Simulation summary

Calculations on Ga in hcp Ru at the symmetric tilt grain boundary with boundary plane (112̄1) and rotation axis [11̄00] (one segregated atom for every 0.84 nm² of boundary) with r2SCAN (remark: this method missed its lab check) yield a segregation energy at the most stable site, relative to a substitutional site in bulk Ru (negative = favorable segregation) of -0.62 eV.